DFT results

* MoVAgTeO8(10-1) surface [No. 2]: the study of adsorption in HSE06 (starting from r2SCAN's structures) adsorption energy E_ads of H2O calculated with the HSE06 hybrid functional -0.58 eV, adsorption energy E_ads of NH3 calculated with the HSE06 hybrid functional -0.93 eV, HSE06 adsorption energy difference (H2O minus NH3) 0.35 eV
* zircon VLuO4(100) surface: the study of adsorption in HSE06 (starting from r2SCAN's structures) adsorption energy E_ads of H2O calculated with the HSE06 hybrid functional -0.77 eV, adsorption energy E_ads of NH3 calculated with the HSE06 hybrid functional -0.91 eV, HSE06 adsorption energy difference (H2O minus NH3) 0.14 eV
* anatase (TiO2), (101) facet: the study of adsorption in HSE06 (starting from r2SCAN's structures) adsorption energy E_ads of H2O calculated with the HSE06 hybrid functional -0.67 eV, adsorption energy E_ads of NH3 calculated with the HSE06 hybrid functional -0.88 eV, HSE06 adsorption energy difference (H2O minus NH3) 0.21 eV
* Al5GaO9(100) surface [No. 12]: the study of adsorption in HSE06 (starting from r2SCAN's structures) adsorption energy E_ads of H2O calculated with the HSE06 hybrid functional -0.44 eV